Task: estimate the HSE06 hybrid DFT result for calcium ferrite-type NaTi2O4.
Answer: size of the largest magnetic moment inside any titanium atomic sphere 0.38 μ_B

Q: What does r2SCAN+U give for triclinic Ba4UPu3O12 (P-1)?
A: The U local moment is 0.91 μ_B.

Task: estimate the r2SCAN meta-GGA result for orthorhombic Ba2CuGe3 (Fmmm).
Answer: ħω_p 1.11 eV, v_F,rms 3.06 ×10⁵ m/s, bulk resistivity × electron mean free path 126 ×10⁻¹⁶ Ω m², ħω_p,min 0.88 eV, maximum plasma frequency 1.35 eV and product of resistivity and electron mean free path along the most favourable axis 95.5 ×10⁻¹⁶ Ω m²

Q: What does r2SCAN+U give for orthorhombic La4Co3O9 (Pnma)?
A: The conduction-band density-of-states effective mass is 1.7 m_0, the N_c at 300 K is 5.6e+19 per cm³, the energy separation to the next conduction band of the same spin is 0.00 eV, the effective mass of holes is 3.3 m_0, the hole DOS mass m_dh is 7.0 m_0 and the effective valence band density of states (300 K) is 4.6e+20 per cm³.